Y4Sc2WO12 [P1, #1] by GGA-PBEsol → heat of formation -3.40 eV/atom
Ca2MnO2Cl2 [I4/mmm, #139] by HSE (remark: doubtful: it includes the strain energy of another functional's geometry) → heat of formation -2.40 eV/atom
Mg2Cd2Se3Te [Pm, #6] by optB88-vdW → heat of formation -0.89 eV/atom
ScTi3 [Cmcm, #63] by PET-OMat-S (machine-learned potential) → heat of formation 0.06 eV/atom